DFT results

the aqueous cleavage of the Zn-O bond of Zn(OH)(H2O)2-OZn(OH)(H2O)2 (a cluster model of an oxide of In, Ga, Zn or Sn, such as IGZO or ITO) by NH2OH (by its O) (explicit solvation by 3 further H2O, 1 mol dm⁻³ etchant, mechanism in which the metal first coordinates the new ligand) was studied in ωB97M-V/SMD//B3LYP-D4 (remark: this method missed its lab check; the change with temperature is unreliable; the metal has fewer neighbors than in many solids, so may react far more easily than its film; the metal may hold too few waters; ωB97M-V's barriers on metals are below measured ones; forms with a further bridge, which can be much lower, were left out), where its Gibbs energy barrier at 80 °C (largest rise from the reactants or any minimum reached first, even off the path) equals 37.3 kJ/mol and its log10 of the Eyring rate per bond in s⁻¹ (80 °C, 1 mol/L of etchant) equals 7.4.

Within ωB97M-V/SMD//B3LYP-D4, OH⁻-mediated scission of the B–N bond in B(NH2)2–NHB(NH2)2 in water (boron nitride cluster model) (3 extra explicit H2O, [etchant] = 1 M, associative pathway) (remark: this method missed its lab check; the change with temperature is unreliable) is found to have a Gibbs energy barrier at 80 °C (largest rise from the reactants or any minimum reached first) of 109.0 kJ/mol and a log10 of the Eyring rate per bond in s⁻¹ (80 °C, 1 mol/L of etchant) of -3.2.

Within ωB97M-V/SMD//B3LYP-D4, the oxidation of a model Si(100) site by H2SO5 in water (Si-Si bond of SiHF-Si, edge of a Si10 cage with H caps) (microsolvated by 3 additional waters, 1 M etchant with its components preassociated, oxidation via a stepwise route) (remark: this method missed its lab check; the change with temperature is unreliable) is found to have a Gibbs energy barrier at 80 °C (largest rise from the reactants or any minimum reached first) of 102.3 kJ/mol, a log10 of the Eyring rate per bond in s⁻¹ (80 °C, 1 mol/L of preassociated etchant) of -2.3, a Gibbs energy barrier at 130 °C (largest rise from the reactants or any minimum reached first) of 112.3 kJ/mol and a log10 of the Eyring rate per bond in s⁻¹ (130 °C, 1 mol/L of preassociated etchant) of -1.6.

Within ωB97M-V/SMD//B3LYP-D4, Al–O bond cleavage in Al(OH)2(H2O)-OAl(OH)2(H2O) (a cluster model of Al2O3) by HCl in aqueous solution (3 extra explicit H2O, [preassociated etchant] = 1 M, via initial coordination of the entering group to the metal) (remark: this method missed its lab check; the change with temperature is unreliable; the vibrations don't confirm a saddle; the metal has fewer neighbors than in many solids, so may react far more easily than its film; the metal may hold too few waters; ωB97M-V's barriers on metals are below measured ones; forms with a further bridge, which can be much lower, were left out) is found to have a Gibbs energy barrier at 80 °C (largest rise from the reactants or any minimum reached first) of 52.3 kJ/mol and a log10 of the Eyring rate per bond in s⁻¹ (80 °C, 1 mol/L of preassociated etchant) of 5.1.

the SiON wet-etch step in which H2F3⁻ cleaves the Si-O bond of the model cluster Si(NH2)3-OSiH3 in water (3 extra explicit H2O, [etchant] = 1 M, associative pathway) was studied in ωB97M-V/SMD//B3LYP-D4 (remark: this method missed its lab check; the change with temperature is unreliable; probably overstates the barrier, as another protonated group would leave first), where its Gibbs energy barrier at 80 °C (largest rise from the reactants or any minimum reached first, even off the path) equals 84.3 kJ/mol and its log10 of the Eyring rate per bond in s⁻¹ (80 °C, 1 mol/L of etchant) equals 0.4.

neutral Ge–O bond hydrolysis in Ge(OH)3–OGe(OH)3 (GeO2 cluster model) in water (with 1 more explicit water, in pure H2O, adduct-forming associative path) was studied in ωB97M-V/SMD//B3LYP-D4 (remark: this method missed its lab check; the change with temperature is unreliable), where its Gibbs energy barrier at 80 °C (largest rise from the reactants or any minimum reached first) equals 80.9 kJ/mol, its log10 of the Eyring rate per bond in s⁻¹ (80 °C, in pure water) equals 0.9, its Gibbs energy barrier at 160 °C (largest rise from the reactants or any minimum reached first) equals 94.7 kJ/mol and its log10 of the Eyring rate per bond in s⁻¹ (160 °C, in pure water) equals 1.5.

Within ωB97M-V/SMD//B3LYP-D4, the aqueous cleavage of the Ga-O bond of Ga(OH)2(H2O)-OIn(OH)2(H2O) (a cluster model of an oxide of In, Ga, Zn or Sn, such as IGZO or ITO) by HF2⁻ (explicit solvation by 3 further H2O, 1 mol dm⁻³ etchant, mechanism in which the metal first coordinates the new ligand) (remark: this method missed its lab check; the change with temperature is unreliable; rough, as its top isn't a saddle; the metal has fewer neighbors than in many solids, so may react far more easily than its film; the metal may hold too few waters; ωB97M-V's barriers on metals are below measured ones; forms with a further bridge, which can be much lower, were left out) is found to have a Gibbs energy barrier at 80 °C (largest rise from the reactants or any minimum reached first) of 37.2 kJ/mol and a log10 of the Eyring rate per bond in s⁻¹ (80 °C, 1 mol/L of etchant) of 7.4.

Within ωB97M-V/SMD//B3LYP-D4, the aqueous cleavage of the Si-O bond of SiF3-OAl(OH)2(H2O) (a cluster model of a silicate of Al) by water (3 further explicit waters, in pure water, associative path) (remark: this method missed its lab check; the change with temperature is unreliable; the metal has fewer neighbors than in many solids, so may react far more easily than its film; the metal may hold too few waters; forms with a further bridge, which can be much lower, were left out) is found to have a Gibbs energy barrier at 80 °C (largest rise from the reactants or any minimum reached first) of 42.2 kJ/mol, a log10 of the Eyring rate per bond in s⁻¹ (80 °C, in pure water) of 6.6, a Gibbs energy barrier at 160 °C (largest rise from the reactants or any minimum reached first) of 52.1 kJ/mol and a log10 of the Eyring rate per bond in s⁻¹ (160 °C, in pure water) of 6.7.

Within ωB97M-V/SMD//B3LYP-D4, the aqueous oxidation of the Si-Ge bond of Si(OH)3-Ge(GeH3)3 (a cluster model of SiGe) by peracetic acid (3 further explicit waters, etchant at 1 mol/L, multistep oxidation) (remark: this method missed its lab check; the change with temperature is unreliable; ωB97M-V's barriers for Ge and SiGe are far above those from measured etch rates) is found to have a Gibbs energy barrier at 80 °C (largest rise from the reactants or any minimum reached first) of 80.4 kJ/mol and a log10 of the Eyring rate per bond in s⁻¹ (80 °C, 1 mol/L of etchant) of 1.0.

Within ωB97M-V/SMD//B3LYP-D4, aqueous hydrolytic cleavage of the Si-O bond of Si(OSiH3)2F-OSiH3 (SiO2 cluster model) with acetic acid assistance (3 extra explicit H2O, [etchant] = 1 M, associative pathway) (remark: this method missed its lab check; the change with temperature is unreliable) is found to have a Gibbs energy barrier at 80 °C (largest rise from the reactants or any minimum reached first) of 76.5 kJ/mol and a log10 of the Eyring rate per bond in s⁻¹ (80 °C, 1 mol/L of etchant) of 1.5.

Within ωB97M-V/SMD//B3LYP-D4, the acidic hydrolysis of Si(OH)3-H with H3O⁺ in aqueous solution (Si–H bond scission) (3 extra explicit H2O, [etchant] = 1 M, associative pathway) (remark: this method missed its lab check; the change with temperature is unreliable; probably too high, as the hydronium must stay beside the bond) is found to have a Gibbs energy barrier at 80 °C (largest rise from the reactants or any minimum reached first) of 131.5 kJ/mol, a log10 of the Eyring rate per bond in s⁻¹ (80 °C, 1 mol/L of etchant) of -6.6, a Gibbs energy barrier at 160 °C (largest rise from the reactants or any minimum reached first) of 146.8 kJ/mol and a log10 of the Eyring rate per bond in s⁻¹ (160 °C, 1 mol/L of etchant) of -4.7.